First-principles data

When monoclinic O$_{8}$Ti$_{3}$V (C2/m) is calculated with PBEsol, the a-axis lattice constant is 9.160 Å, the b is 5.831 Å, the c is 4.578 Å, the mass density is 4.381 g/cm³, the mean nearest-neighbor separation is 1.923 Å and the lattice angle β of the conventional cell is 90.28 deg. When monoclinic CdMg$_{6}$O$_{8}$Zn (C2/m) (uniaxial strain ε = +0.75% along [100]) is calculated with PBE, the a-axis lattice constant is 20.35 Å, the b is 3.051 Å, the c is 5.301 Å, the mass density is 4.577 g/cm³, the mean nearest-neighbor separation is 2.135 Å and the smallest first-neighbour distance of zinc is 2.200 Å. We ran PBE on trigonal AlAsGaSb (P3m1) (uniaxial strain ε = +1.6% along [0001]) and found that its a-axis lattice constant is 4.200 Å, its c is 7.061 Å, its mass density is 4.517 g/cm³, its mean nearest-neighbor separation is 2.558 Å, its smallest first-neighbour distance of antimony is 2.632 Å and its maximum distance from Sb to its first-shell neighbors is 2.732 Å. We ran r2SCAN on tetragonal Co$_{2}$IrTi (P4/mmm) (biaxial ε$_{∥}$ = -1%, (110) plane) and found that its a-axis lattice constant is 3.655 Å, its c is 3.627 Å, its mass density is 12.27 g/cm³, its mean nearest-neighbor separation is 2.563 Å, its smallest first-neighbour distance of cobalt is 2.563 Å and its maximum distance from Co to its first-shell neighbors is 2.606 Å.